Crystal	Space group	Case	Functional	Remark	Substitution energy [eV]
tetragonal IrLaGe	I4_1md, tetragonal	Pb on the Ir site (PbIr), 1 out of 10	r2SCAN	-	1.36
rhombohedral ordered AlP0.5As0.5	R3m, rhombohedral	Ge on the Al site (GeAl) (next to 1 As and 3 P), +4.5% (0001) biaxial strain ({111} of the parent cubic lattice), 1 out of 14 replaced	PBE	doubtful: it includes the strain energy of another functional's geometry	1.72
tetragonal ZrSi5N8	I-4, tetragonal	vanadium on the Si site (site 1 of 2), 1 out of 10	WC	doubtful: it includes the strain energy of another functional's geometry	1.12
trigonal ordered In0.5Ga0.5Se0.75Te0.25	P3m1, trigonal	Bi on the Te site (BiTe), 1 out of 4	PET-OMat-S+D3(BJ) (machine-learned potential)	-	1.15
PtCuAl4	I422	Ru substituting for Pt, 1 in 4	PET-OMat-S (machine-learned potential)	-	0.79
Co3NiSi8	Pm-3m	Sn substituting for Si, 1 in 16	PBE	doubtful: it includes the strain energy of another functional's geometry	1.84
Mg2SnGeO6	R3	Si substituting for Ge, 1 in 4	SevenNet-l3i5 (machine-learned potential)	-	-2.52
triclinic MoW2S6	P1, triclinic	vanadium on the Mo site, 1 out of 4	PBE+D3(BJ)	-	-0.04
Sn2S3Te	P3m1	Sb substituting for Te, 1 in 4	PET-MAD-S 1.6 (machine-learned potential)	doubtful: it includes the strain energy of another functional's geometry	0.40
thortveitite-type In2Ge2O7	C2/m	Pb substituting for In, 1 in 6	LDA	doubtful: it includes the strain energy of another functional's geometry	2.07
tetragonal BiCdCaF	P4/nmm, tetragonal	Se on the Bi site (SeBi), 1 out of 8	MACE-MPA-0 (machine-learned potential)	-	-1.57
tetragonal NbTiSr2O6	I4/m, tetragonal	Ca on the Sr site (CaSr), 1 out of 6	AM05	doubtful: it includes the strain energy of another functional's geometry	0.47
monoclinic cesium hydrogen sulfate	-	F on the O site (FO) (site 3 of 4), 1 out of 16	PBE	-	0.36
trigonal HgCd2SeTe2	P3m1, trigonal	Bi on the Se site (BiSe), 1 out of 4	MACE-MPA-0 (machine-learned potential)	-	1.58
Si4Ge3Sn	P3m1	Bi substituting for Sn, 1 in 4	r2SCAN	doubtful: it includes the strain energy of another functional's geometry	1.04
1T-titanium disulfide	-	N on the S site (NS), biaxial ε∥ = +1.5% on (0001), doping level 1/18	PET-MAD-S 1.6 (machine-learned potential)	doubtful: it includes the strain energy of another functional's geometry	1.08
monoclinic ordered Ge0.5Si2Sn0.5C2	Cm, monoclinic	In on the Si site (InSi) (site 1 of 4), 1 out of 12	SevenNet-l3i5 (machine-learned potential)	-	1.46
orthorhombic NiCoSi4	Pmmn, orthorhombic	Ga on the Si site (GaSi) (10-fold site), 1 out of 16	PBE	doubtful: it includes the strain energy of another functional's geometry	0.34
hexagonal ordered W0.5Mo0.5SeTe	P-6m2, hexagonal	I on the Se site (ISe), 1 out of 8	SevenNet-0 (machine-learned potential)	doubtful: it includes the strain energy of another functional's geometry	0.98
monoclinic ordered Hf0.75Zr0.25S1.25Se0.75	Pm, monoclinic	I on the S site (IS) (site 3 of 5), 1 out of 10	PBE+D3(BJ)	-	0.71
monoclinic NaBaP6	Cm, monoclinic	Hf on the Na site (HfNa), 1 out of 4	r2SCAN	doubtful: it includes the strain energy of another functional's geometry	-0.32
demicheleite-(I) (bismuth sulfoiodide)	Pnma, orthorhombic	Hf on the Bi site (HfBi), 1 out of 8	MACE-MPA-0+D3(BJ) (machine-learned potential)	-	-1.95
rhombohedral ordered Ge0.25Si0.75	R3m, rhombohedral	Ga on the Ge site (GaGe), 1 out of 7	PBE	-	0.60
perovskite cesium cadmium fluoride	-	Hg on the Cd site (HgCd), 1 out of 8	rSCAN	doubtful: it includes the strain energy of another functional's geometry	2.63